{"compound": "D022 tantalum trialuminide (100)", "system": "7.7 Å film", "method": "DFT (r2SCAN)", "density of states within about 0.2 eV of the Fermi level [states/eV per atom]": 0.465}